{"formula": "Ba2HfTiS6", "sg": "#166", "xc": "r²SCAN shifted to the HSE06 gap", "theoretical onset above band gap [eV]": 0.51, "onset of direct absorption at 10 per μm [eV]": 1.71, "direct absorption at 589 nm [per μm]": 28, "efficiency of an ideal solar cell 0.5 μm thick by direct absorption [%]": 17.1}
{"formula": "CrSbS4", "sg": "#12", "xc": "r²SCAN+rVV10 shifted to the HSE06 gap", "theoretical onset above band gap [eV]": 0.78, "onset of direct absorption at 10 per μm [eV]": 2.05, "direct absorption at 589 nm [per μm]": 13, "efficiency of an ideal solar cell 0.5 μm thick by direct absorption [%]": 15.3}
{"formula": "AgTi4(PO4)6", "sg": "#2", "xc": "r²SCAN shifted to the HSE06 gap", "theoretical onset above band gap [eV]": 0.16, "onset of direct absorption at 10 per μm [eV]": 1.51, "direct absorption at 589 nm [per μm]": 9.8, "efficiency of an ideal solar cell 0.5 μm thick by direct absorption [%]": 28.3}
{"formula": "K2TiBr4F2", "sg": "#12", "xc": "r²SCAN+rVV10 shifted to the HSE06 gap", "theoretical onset above band gap [eV]": 0.41, "onset of direct absorption at 10 per μm [eV]": 3.05, "direct absorption at 589 nm [per μm]": 0.00, "efficiency of an ideal solar cell 0.5 μm thick by direct absorption [%]": 5.9}
{"formula": "C14H10FNOS", "sg": "#2", "xc": "r²SCAN+rVV10 shifted to the HSE06 gap", "theoretical onset above band gap [eV]": 0.06, "onset of direct absorption at 10 per μm [eV]": 3.56, "direct absorption at 589 nm [per μm]": 0.00, "efficiency of an ideal solar cell 0.5 μm thick by direct absorption [%]": 1.6}
{"formula": "BaCu2O2", "sg": "#141", "xc": "r²SCAN shifted to the HSE06 gap", "theoretical onset above band gap [eV]": 0.17, "onset of direct absorption at 10 per μm [eV]": 3.67, "direct absorption at 589 nm [per μm]": 0.00, "efficiency of an ideal solar cell 0.5 μm thick by direct absorption [%]": 7.2}
{"formula": "K2PbHgI4", "sg": "#12", "xc": "r²SCAN shifted to the HSE06 gap + spin-orbit coupling", "theoretical onset above band gap [eV]": 0.07, "onset of direct absorption at 10 per μm [eV]": 2.96, "direct absorption at 589 nm [per μm]": 0.00, "efficiency of an ideal solar cell 0.5 μm thick by direct absorption [%]": 12.7}
{"formula": "K2BiInS4", "sg": "#10", "xc": "r²SCAN+rVV10 shifted to the HSE06 gap", "theoretical onset above band gap [eV]": 0.74, "onset of direct absorption at 10 per μm [eV]": 3.31, "direct absorption at 589 nm [per μm]": 0.00, "efficiency of an ideal solar cell 0.5 μm thick by direct absorption [%]": 4.1}
{"formula": "C22H16Cl4CuS18", "sg": "#2", "xc": "r²SCAN+rVV10 shifted to the HSE06 gap", "theoretical onset above band gap [eV]": 0.00, "onset of direct absorption at 10 per μm [eV]": 0.85, "direct absorption at 589 nm [per μm]": 5.4, "efficiency of an ideal solar cell 0.5 μm thick by direct absorption [%]": 25.4}
{"formula": "Li2BaSrAsP", "sg": "#156", "xc": "r²SCAN shifted to the HSE06 gap", "theoretical onset above band gap [eV]": 0.17, "onset of direct absorption at 10 per μm [eV]": 2.36, "direct absorption at 589 nm [per μm]": 3.5, "efficiency of an ideal solar cell 0.5 μm thick by direct absorption [%]": 23.6}
{"formula": "perovskite NdRhO3", "sg": "Pnma", "xc": "r²SCAN shifted to the HSE06 gap", "remark": "4f levels left out", "theoretical onset above band gap [eV]": 0.27, "onset of direct absorption at 10 per μm [eV]": 2.82, "direct absorption at 589 nm [per μm]": 0.00, "efficiency of an ideal solar cell 0.5 μm thick by direct absorption [%]": 11.2}
{"formula": "CaMnGe", "sg": "P4/nmm", "xc": "r²SCAN shifted to the HSE06 gap", "theoretical onset above band gap [eV]": 0.09, "onset of direct absorption at 10 per μm [eV]": 1.32, "direct absorption at 589 nm [per μm]": 35, "efficiency of an ideal solar cell 0.5 μm thick by direct absorption [%]": 16.3}
{"formula": "RbBiSeS", "sg": "#160", "xc": "r²SCAN+rVV10 shifted to the HSE06 gap", "theoretical onset above band gap [eV]": 0.61, "onset of direct absorption at 10 per μm [eV]": 2.69, "direct absorption at 589 nm [per μm]": 0.00, "efficiency of an ideal solar cell 0.5 μm thick by direct absorption [%]": 11.0}
{"formula": "SrSn2Se4", "sg": "#23", "xc": "r²SCAN+rVV10 shifted to the HSE06 gap", "theoretical onset above band gap [eV]": 0.42, "onset of direct absorption at 10 per μm [eV]": 1.94, "direct absorption at 589 nm [per μm]": 46, "efficiency of an ideal solar cell 0.5 μm thick by direct absorption [%]": 18.8}
{"formula": "Cd2Sn2As3P", "sg": "#5", "xc": "r²SCAN+rVV10 shifted to the HSE06 gap", "theoretical onset above band gap [eV]": 0.14, "onset of direct absorption at 10 per μm [eV]": 1.88, "direct absorption at 589 nm [per μm]": 19, "efficiency of an ideal solar cell 0.5 μm thick by direct absorption [%]": 13.7}
{"formula": "Li2LaPuO2Se2", "sg": "#99", "xc": "r²SCAN shifted to the HSE06 gap", "theoretical onset above band gap [eV]": 0.05, "onset of direct absorption at 10 per μm [eV]": 4.80, "direct absorption at 589 nm [per μm]": 0.00, "efficiency of an ideal solar cell 0.5 μm thick by direct absorption [%]": 9.0}
{"formula": "GeAs2", "sg": "#55", "xc": "r²SCAN+rVV10 shifted to the HSE06 gap", "theoretical onset above band gap [eV]": 0.21, "onset of direct absorption at 10 per μm [eV]": 2.23, "direct absorption at 589 nm [per μm]": 9.2, "efficiency of an ideal solar cell 0.5 μm thick by direct absorption [%]": 27.6}
{"formula": "NaLi3Th2Se6", "sg": "#12", "xc": "r²SCAN shifted to the HSE06 gap", "theoretical onset above band gap [eV]": 0.67, "onset of direct absorption at 10 per μm [eV]": 3.45, "direct absorption at 589 nm [per μm]": 0.00, "efficiency of an ideal solar cell 0.5 μm thick by direct absorption [%]": 5.9}
{"formula": "Ba2NbO3N", "sg": "#63", "xc": "r²SCAN shifted to the HSE06 gap", "theoretical onset above band gap [eV]": 0.00, "onset of direct absorption at 10 per μm [eV]": 3.52, "direct absorption at 589 nm [per μm]": 3.6, "efficiency of an ideal solar cell 0.5 μm thick by direct absorption [%]": 31.5}
{"formula": "HgFeBr4", "sg": "#112", "xc": "r²SCAN+U+rVV10 shifted to the HSE06 gap", "theoretical onset above band gap [eV]": 0.61, "onset of direct absorption at 10 per μm [eV]": 3.33, "direct absorption at 589 nm [per μm]": 0.00, "efficiency of an ideal solar cell 0.5 μm thick by direct absorption [%]": 6.4}
{"formula": "PbHg2F8", "sg": "#121", "xc": "r²SCAN shifted to the HSE06 gap", "theoretical onset above band gap [eV]": 0.88, "onset of direct absorption at 10 per μm [eV]": 3.62, "direct absorption at 589 nm [per μm]": 0.00, "efficiency of an ideal solar cell 0.5 μm thick by direct absorption [%]": 4.4}
{"formula": "BaAgSeF", "sg": "#129", "xc": "r²SCAN shifted to the HSE06 gap", "theoretical onset above band gap [eV]": 0.04, "onset of direct absorption at 10 per μm [eV]": 3.57, "direct absorption at 589 nm [per μm]": 0.00, "efficiency of an ideal solar cell 0.5 μm thick by direct absorption [%]": 15.6}
{"formula": "aramayoite (Ag3BiSb2S6)", "xc": "r²SCAN shifted to the HSE06 gap + spin-orbit coupling", "theoretical onset above band gap [eV]": 0.10, "onset of direct absorption at 10 per μm [eV]": 2.22, "direct absorption at 589 nm [per μm]": 6.6, "efficiency of an ideal solar cell 0.5 μm thick by direct absorption [%]": 26.7}
{"formula": "KTlIn2Cl4", "sg": "#10", "xc": "r²SCAN+rVV10 shifted to the HSE06 gap", "theoretical onset above band gap [eV]": 0.07, "onset of direct absorption at 10 per μm [eV]": 3.55, "direct absorption at 589 nm [per μm]": 0.00, "efficiency of an ideal solar cell 0.5 μm thick by direct absorption [%]": 10.1}
{"formula": "NbV2O6", "sg": "#1", "xc": "r²SCAN+U shifted to the HSE06 gap", "theoretical onset above band gap [eV]": 0.04, "onset of direct absorption at 10 per μm [eV]": 2.57, "direct absorption at 589 nm [per μm]": 0.00, "efficiency of an ideal solar cell 0.5 μm thick by direct absorption [%]": 13.3}
{"formula": "CsNaBi", "sg": "#2", "xc": "r²SCAN+rVV10 shifted to the HSE06 gap", "theoretical onset above band gap [eV]": 0.31, "onset of direct absorption at 10 per μm [eV]": 1.48, "direct absorption at 589 nm [per μm]": 7.2, "efficiency of an ideal solar cell 0.5 μm thick by direct absorption [%]": 11.0}
{"formula": "CaBi2GaO6", "sg": "#146", "xc": "r²SCAN shifted to the HSE06 gap", "theoretical onset above band gap [eV]": 0.41, "onset of direct absorption at 10 per μm [eV]": 1.70, "direct absorption at 589 nm [per μm]": 0.090, "efficiency of an ideal solar cell 0.5 μm thick by direct absorption [%]": 14.9}
{"formula": "HfZrN2I2", "sg": "#25", "xc": "r²SCAN+rVV10 shifted to the HSE06 gap", "theoretical onset above band gap [eV]": 0.23, "onset of direct absorption at 10 per μm [eV]": 3.88, "direct absorption at 589 nm [per μm]": 0.00, "efficiency of an ideal solar cell 0.5 μm thick by direct absorption [%]": 10.9}
{"formula": "CsSmSe4", "sg": "#125", "xc": "r²SCAN+rVV10 shifted to the HSE06 gap", "remark": "4f levels left out", "theoretical onset above band gap [eV]": 1.05, "onset of direct absorption at 10 per μm [eV]": 2.73, "direct absorption at 589 nm [per μm]": 0.00, "efficiency of an ideal solar cell 0.5 μm thick by direct absorption [%]": 7.3}
{"formula": "BaTiS3", "sg": "#62", "xc": "r²SCAN shifted to the HSE06 gap", "theoretical onset above band gap [eV]": 0.13, "onset of direct absorption at 10 per μm [eV]": 1.18, "direct absorption at 589 nm [per μm]": 30, "efficiency of an ideal solar cell 0.5 μm thick by direct absorption [%]": 20.9}
{"formula": "SrCeCuSeS2", "sg": "#63", "xc": "r²SCAN shifted to the HSE06 gap", "theoretical onset above band gap [eV]": 0.55, "onset of direct absorption at 10 per μm [eV]": 4.07, "direct absorption at 589 nm [per μm]": 0.00, "efficiency of an ideal solar cell 0.5 μm thick by direct absorption [%]": 4.2}
{"formula": "TlCuMnCl6", "sg": "#5", "xc": "r²SCAN+U+rVV10 shifted to the HSE06 gap", "theoretical onset above band gap [eV]": 0.12, "onset of direct absorption at 10 per μm [eV]": 1.48, "direct absorption at 589 nm [per μm]": 14, "efficiency of an ideal solar cell 0.5 μm thick by direct absorption [%]": 29.7}